[ωB97M-V without VV10//ωB97X-D3(BJ)] gaseous PdCp(NH2), name: amido(cyclopentadienyl)palladium: dipole moment = 1.28 D
[scalar-relativistic r2SCAN] an isolated pair of neutral Ti and Lu atoms, lowest electronic state found, positive if the Lu end is positive: dipole moment at a separation of 1.3 Å = -0.63 D, dipole moment at a separation of 1.4 Å = -0.56 D, dipole moment at a separation of 1.5 Å = -0.76 D, dipole moment at a separation of 1.6 Å = -0.58 D, dipole moment at a separation of 1.8 Å = -1.37 D, dipole moment at a separation of 2 Å = -1.46 D